- Zr₃Mn₈Zn in P3m1, No. 156: r2SCAN DOS(E_F) 0.72 per eV per atom
- Y₄Ni₂Ga₅ in P2/m, No. 10: r2SCAN DOS(E_F) 0.60 per eV per atom
- Ti₂MnIr₂AuAl₂ in P4̄m2, No. 115: r2SCAN DOS(E_F) 0.30 per eV per atom
- Sc₄Pt₂ZnGa in R3̄m, No. 166: r2SCAN DOS(E_F) 0.44 per eV per atom
- Mo₂CrFe₃ in R3̄m, No. 166: r2SCAN DOS(E_F) 1.17 per eV per atom
- ZrTa₄Ru₅ in P4/mmm, No. 123: r2SCAN DOS(E_F) 0.72 per eV per atom
- ScZnAl in Immm, No. 71: r2SCAN DOS(E_F) 0.57 per eV per atom
- Ag₂AuSiSe₄ in I4̄2m, No. 121: r²SCAN+rVV10 DOS(E_F) 0.83 per eV per atom
- Y₆Ir₅Ag in Immm, No. 71: r2SCAN DOS(E_F) 0.42 per eV per atom
- HfPdAu6 in C2/m: r2SCAN DOS(E_F) 0.41 per eV per atom
- Ni4Pt3Zn in C2: r2SCAN DOS(E_F) 0.99 per eV per atom
- Sc₃Zr₃In in P6₃/m, No. 176: r2SCAN DOS(E_F) 1.00 per eV per atom